Simulation summary

formula	symmetry	system	theory	remark	result
Bi₂CdSrK₂	P-4m2	-	LDA	-	G_Hill 11.16 GPa; isotropic Young's modulus in the Voigt–Reuss–Hill (VRH) scheme 29.04 GPa; energy relative to the composition-weighted average of KSrBi and KCdBi in their P4/nmm forms -36.01 meV/atom; Voigt-Reuss-Hill Poisson ratio ν_VRH 0.301; longitudinal wave velocity of the polycrystalline aggregate 2.664 km/s; polycrystalline transverse sound velocity 1.420 km/s
IrO2	P42/mnm	Zn substituting for Ir, 1 in 8	r2SCAN	-	DOS within ~0.4 eV of EF 0.468 states/eV per atom
Pb₃Mg₂S₃Se₂	R3m	(11-20) face, thickness t = 6.0 Å	r2SCAN	-	γ_surf 0.6 J m⁻²
silver tantalate (AgTaO₃)	P4/mbm	(100) face, thickness t = 5.5 Å	r2SCAN	-	γ_surf 1.0 J m⁻²
In₆AsSb₅	P4mm	-	BEEF-vdW	doubtful	DOS within ~0.4 eV of EF 0.328 states/eV per atom
HNiOCl	R3m	(010) face, thickness t = 6.5 Å	PBEsol+DMFT	-	calculated bandgap energy 4.9 eV
HfZr3CN3	P4mm	(110) surface, 9.1 Å film	r2SCAN	-	DOS within ~0.2 eV of EF 0.269 states/eV per atom
Hf3Zr3TiN7	I4mm	P substituting for N (site 5 of 7), 14.3% P	r2SCAN	-	DOS within ~0.4 eV of EF 0.343 states/eV per atom